crystal	space group	functional	remark	result
BiGeTe3	C2/m, no. 12	HSE06 with spin–orbit coupling	-	equilibrium electron-hole pair density of the undoped crystal at 300 K 1.9e+19 cm^-3; equilibrium electron-hole pair density of the undoped crystal at 600 K 6.8e+19 cm^-3; equilibrium electron-hole pair density of the undoped crystal at 900 K 1.4e+20 cm^-3
CuK2As	Cmcm, no. 63	r2SCAN with spin–orbit coupling	The undoped crystal's own electrons and holes change the coefficient by 10 μV/K or more up to 10¹⁸ per cm³ at 900 K, and the second set's often at heavier doping and lower temperature too. Those values hang on the gap, and on giving electrons and holes the same relaxation time. r2SCAN usually makes a gap too narrow. HSE06 gives these bands a gap of 1.87 eV	equilibrium electron-hole pair density of the undoped crystal at 900 K 4e+16 cm^-3
Cu2GaAlSe4	I-4	r2SCAN with spin–orbit coupling	The undoped crystal's own electrons and holes change the coefficient by 10 μV/K or more up to 10¹⁸ per cm³ at 900 K, and the second set's often at heavier doping and lower temperature too. Those values hang on the gap, and on giving electrons and holes the same relaxation time. r2SCAN usually makes a gap too narrow. HSE06 gives these bands a gap of 1.73 eV	equilibrium electron-hole pair density of the undoped crystal at 600 K 1.7e+15 cm^-3; equilibrium electron-hole pair density of the undoped crystal at 900 K 8.9e+16 cm^-3
In2Sr	P6_3/mmc, no. 194	r2SCAN with spin–orbit coupling	The undoped crystal's own electrons and holes change the coefficient by 10 μV/K or more up to 10²⁰ per cm³ at 300 K, up to 10²⁰ at 600 K and up to 10²⁰ at 900 K, and the second set's often at heavier doping and lower temperature too. Those values, of which some even have their sign reversed, hang on the overlap, and on giving electrons and holes the same relaxation time. r2SCAN can close a real gap. HSE06 gives these bands no gap	equilibrium electron-hole pair density of the undoped crystal at 300 K 1.8e+20 cm^-3; equilibrium electron-hole pair density of the undoped crystal at 600 K 2.2e+20 cm^-3; equilibrium electron-hole pair density of the undoped crystal at 900 K 2.7e+20 cm^-3
Si2Te	Cmcm, no. 63	r2SCAN with spin–orbit coupling	The undoped crystal's own electrons and holes change the coefficient by 10 μV/K or more up to 10²⁰ per cm³ at 300 K, up to 10²⁰ at 600 K and up to 10²⁰ at 900 K, and the second set's often at heavier doping and lower temperature too. Those values, of which some even have their sign reversed, hang on the overlap, and on giving electrons and holes the same relaxation time. r2SCAN can close a real gap. HSE06 gives these bands a gap of 0.05 eV	equilibrium electron-hole pair density of the undoped crystal at 300 K 8.3e+19 cm^-3; equilibrium electron-hole pair density of the undoped crystal at 600 K 1.2e+20 cm^-3; equilibrium electron-hole pair density of the undoped crystal at 900 K 1.8e+20 cm^-3
Ag5PTe2S4	Amm2, no. 38	r2SCAN with spin–orbit coupling	The undoped crystal's own electrons and holes change the coefficient by 10 μV/K or more up to 10²⁰ per cm³ at 300 K, up to 10²¹ at 600 K and up to 10²¹ at 900 K, and the second set's often at heavier doping and lower temperature too. Those values, of which some even have their sign reversed, hang on the overlap, and on giving electrons and holes the same relaxation time. r2SCAN can close a real gap. HSE06 gives these bands a gap of 0.16 eV	equilibrium electron-hole pair density of the undoped crystal at 300 K 3.5e+19 cm^-3; equilibrium electron-hole pair density of the undoped crystal at 600 K 9.3e+19 cm^-3; equilibrium electron-hole pair density of the undoped crystal at 900 K 1.8e+20 cm^-3
AgYTe2	P-42_1m, no. 113	r2SCAN with spin–orbit coupling	The undoped crystal's own electrons and holes change the coefficient by 10 μV/K or more up to 10¹⁸ per cm³ at 900 K, and the second set's often at heavier doping and lower temperature too. Those values hang on the gap, and on giving electrons and holes the same relaxation time. r2SCAN usually makes a gap too narrow. HSE06 gives these bands a gap of 1.38 eV	equilibrium electron-hole pair density of the undoped crystal at 600 K 1.6e+15 cm^-3; equilibrium electron-hole pair density of the undoped crystal at 900 K 1.2e+17 cm^-3
SrCuScSeS2	Cmcm	r2SCAN with spin–orbit coupling	The undoped crystal's own electrons and holes change the coefficient by 10 μV/K or more up to 10¹⁸ per cm³ at 900 K, and the second set's often at heavier doping and lower temperature too. Those values hang on the gap, and on giving electrons and holes the same relaxation time. r2SCAN usually makes a gap too narrow. HSE06 gives these bands a gap of 1.68 eV	equilibrium electron-hole pair density of the undoped crystal at 600 K 3.9e+15 cm^-3; equilibrium electron-hole pair density of the undoped crystal at 900 K 2.4e+17 cm^-3
Cu2In2SeS3	C2	r2SCAN with spin–orbit coupling	The undoped crystal's own electrons and holes change the coefficient by 10 μV/K or more up to 10¹⁹ per cm³ at 600 K and up to 10²⁰ at 900 K, and the second set's often at heavier doping and lower temperature too. Those values, of which some even have their sign reversed, hang on the gap, and on giving electrons and holes the same relaxation time. r2SCAN usually makes a gap too narrow. HSE06 gives these bands a gap of 1.09 eV	equilibrium electron-hole pair density of the undoped crystal at 300 K 1.9e+16 cm^-3; equilibrium electron-hole pair density of the undoped crystal at 600 K 1.1e+18 cm^-3; equilibrium electron-hole pair density of the undoped crystal at 900 K 5.7e+18 cm^-3
Ag2GeTe3	Cc, no. 9	HSE06 with spin–orbit coupling	-	equilibrium electron-hole pair density of the undoped crystal at 300 K 8.4e+15 cm^-3; equilibrium electron-hole pair density of the undoped crystal at 600 K 5.2e+17 cm^-3; equilibrium electron-hole pair density of the undoped crystal at 900 K 4.1e+18 cm^-3
In2GeS4	Pnma, no. 62	HSE06 with spin–orbit coupling	-	equilibrium electron-hole pair density of the undoped crystal at 900 K 1.5e+16 cm^-3
WBa2S5	I4mm, no. 107	r2SCAN with spin–orbit coupling	The undoped crystal's own electrons and holes change the coefficient by 10 μV/K or more up to 10¹⁸ per cm³ at 600 K and up to 10¹⁹ at 900 K, and the second set's often at heavier doping and lower temperature too. Those values hang on the gap, and on giving electrons and holes the same relaxation time. r2SCAN usually makes a gap too narrow. HSE06 gives these bands a gap of 1.20 eV	equilibrium electron-hole pair density of the undoped crystal at 600 K 1.3e+17 cm^-3; equilibrium electron-hole pair density of the undoped crystal at 900 K 2.4e+18 cm^-3